| formula | space group | case | theory | remark | calculated band gap [eV] |
|---|---|---|---|---|---|
| pyrochlore Zr<sub>2</sub>Sm<sub>2</sub>O<sub>7</sub> | - | - | an optimally tuned hybrid | 4f levels left out | 5.5 |
| Sn2As2Te5 | P-3m1 | - | HSE | - | 0.3 |
| Hf6N5 | C2/m | - | GGA-PBEsol | - | 0.0 |
| Ta9O21(PO4) | I-4 | - | HSE | - | 4.4 |
| monoclinic ErNbO4 | - | - | DD-r2SCANH | 4f levels left out | 6.0 |
| MgZrN2 | I41/amd | - | DD-RSH-CAM with spin-orbit coupling | - | 1.7 |
| Ga<sub>7</sub>Pt<sub>4</sub>Y<sub>3</sub> | C2/m, monoclinic | treated as non-magnetic | r2SCAN+rVV10 | - | 0.0 |
| InZnAsTe | R3m, rhombohedral | - | HSE | - | 0.9 |